DFT results

r2SCAN+rVV10 gives Sn (100) on an YF3 (111) (β-YF3 type) substrate (remark: this method failed a lab check: a work of adhesion's change between two substrates) a W_sep of 0.320 J m⁻², an adhesion work (no more than twice the surface energy of the metal) of 0.319 J m⁻² and a contact angle of 118 degrees.
r2SCAN+rVV10 gives marcasite-type NiSb2 (010)/hexagonal Ru (10-11) a W_sep of 2.79 J m⁻², a shortest distance across the interface of 2.52 Å and a contact potential difference Φ(NiSb2) − Φ(Ru) of -0.281 eV.